First-principles data

Q: What does harmonic transition-state theory on r2SCAN+rVV10//rev-vdW-DF2 give for the reaction SiHOC(CH3)(CHC(CH3)(O))* → acac* + SiH* on Ru(0001) (acac: acetylacetonate) (remark: the same calculation in rev-vdW-DF2 missed its lab check on barriers)?
A: The log10 of the forward rate constant in s⁻¹ (200 °C) is 8.0, the log10 of the forward rate constant in s⁻¹ (300 °C) is 8.9, the log10 of the forward rate constant in s⁻¹ (400 °C) is 9.6 and the log10 of the backward rate constant in s⁻¹ (300 °C, per site at unit coverages) is 8.2.

Q: What does harmonic transition-state theory on optB88-vdW//rev-vdW-DF2 give for the reaction RhCp(CO)2* → RhCp(CO)* + CO* on Rh(211) (remark: the same calculation in rev-vdW-DF2 missed its lab check on barriers; a bond is so stretched that an adsorbate may be little more than its pieces; a lower path, on which other bonds change too, may exist; the barrier may be far too high, as the path may not begin at the reactant's lowest pose; it probably has a faster way to split)?
A: The log10 of the forward rate constant in s⁻¹ (200 °C) is 4.9, the log10 of the forward rate constant in s⁻¹ (300 °C) is 6.3 and the log10 of the forward rate constant in s⁻¹ (400 °C) is 7.3.

Task: estimate the harmonic transition-state theory on rev-vdW-DF2 result for CHC(ads) → C2(ads) + H(ads) on Mo(110) at an O precoverage of 14.3 nm⁻² (cell cross-section 1.12 nm^2) (remark: this method missed its lab check on clean surfaces' barriers; the surface itself rearranges; the layer rearranges into a higher form than its reference, and a lower one may exist; the search may have missed a lower arrangement of the layer; no saddle, and the path may rise further).
Answer: log10 of the forward rate constant in s⁻¹ (200 °C) -9.2, log10 of the forward rate constant in s⁻¹ (300 °C) -5.3 and log10 of the forward rate constant in s⁻¹ (400 °C) -2.6

Q: What does harmonic transition-state theory on RPBE//rev-vdW-DF2 give for AlHI2* → AlI2* + H* on Cu(111)?
A: The log10 of the forward rate constant in s⁻¹ (200 °C) is 13.0, the log10 of the forward rate constant in s⁻¹ (300 °C) is 13.1, the log10 of the forward rate constant in s⁻¹ (400 °C) is 13.1, the log10 of the backward rate constant in s⁻¹ (300 °C, per site at unit coverages) is 11.7 and the log10 of the reaction probability per collision from the gas (300 °C) is 0.0.

Q: What does harmonic transition-state theory on optB88-vdW//rev-vdW-DF2 give for CHNH* → CNH* + H* on Ir(111) (remark: the same calculation in rev-vdW-DF2 missed its lab check on barriers)?
A: The log10 of the forward rate constant in s⁻¹ (200 °C) is 3.1, the log10 of the forward rate constant in s⁻¹ (300 °C) is 4.8, the log10 of the forward rate constant in s⁻¹ (400 °C) is 6.1 and the log10 of the backward rate constant in s⁻¹ (300 °C, per site at unit coverages) is 2.6.

Task: estimate the harmonic transition-state theory on rev-vdW-DF2 result for BN* dissociation to B* + N* over the Si-terminated C54-TiSi2(111) slab (remark: this method missed its lab check on barriers; the surface itself rearranges; the barrier may be too low, as DFT didn't follow the whole path).
Answer: log10 of the forward rate constant in s⁻¹ (200 °C) -0.9, log10 of the forward rate constant in s⁻¹ (300 °C) 1.6, log10 of the forward rate constant in s⁻¹ (400 °C) 3.3 and log10 of the backward rate constant in s⁻¹ (300 °C, per site at unit coverages) 0.8

Q: What does harmonic transition-state theory on RPBE//rev-vdW-DF2 give for the surface reaction TiI4(ads) + AlCl2(ads) → AlCl2I(ads) + TiI3(ads) on Al-terminated Al3Ti(110)?
A: The log10 of the forward rate constant in s⁻¹ (200 °C, per site at unit coverages) is 7.8, the log10 of the forward rate constant in s⁻¹ (300 °C, per site at unit coverages) is 8.5, the log10 of the forward rate constant in s⁻¹ (400 °C, per site at unit coverages) is 9.1 and the log10 of the backward rate constant in s⁻¹ (300 °C, per site at unit coverages) is 7.0.

Q: What does harmonic transition-state theory on optB88-vdW//rev-vdW-DF2 give for the elementary step SiH2I2* → SiHI2* + H* at the Co/Si-terminated (100) surface of CoSi (remark: the same calculation in rev-vdW-DF2 missed its lab check on barriers; an adsorbate has partly split; it probably has a faster way to split; an earlier saddle may be higher)?
A: The log10 of the forward rate constant in s⁻¹ (200 °C) is 7.2, the log10 of the forward rate constant in s⁻¹ (300 °C) is 8.2 and the log10 of the forward rate constant in s⁻¹ (400 °C) is 9.0.